{"formula": "4H-SiC", "case": "Sb–vacancy pair moving on the Si sublattice, 2- charge state, unpaired electrons: 1", "xc": "DFT-r2SCAN", "remark": "this method missed its lab check", "activation energy for migration at least along [1 2 0] [eV]": 2.83}
{"formula": "Si", "case": "Zn(i) migration, neutral charge state", "xc": "DFT-HSE06", "migration barrier for 3D percolation [eV]": 1.01}